Computed values

DFT (r2SCAN) run on MgPtCuIn (space group #216), (110) face, 6.7 Å thick layer finished: vacuum work function = 4.3 eV
r2SCAN+D3(BJ)-ATM+SOC run on Y8Te (space group #189), neutral V_Y (13-fold site), calculated in a cell of 27 atoms finished: electronic DOS in a window of about ±0.4 eV centered on the Fermi energy = 1.180 states/eV per atom